Calculated properties

HSE06 gives Ca2Si3O8 in C2/m (+0.5% biaxial strain in the (001) plane) a largest Ca–ligand distance in the first coordination shell of 2.477 Å and a perpendicular strain ε⊥ along the (001) normal of -0.425 %.
PBEsol predicts that In2S in C2/m has a ΔHf of -0.28 eV per atom.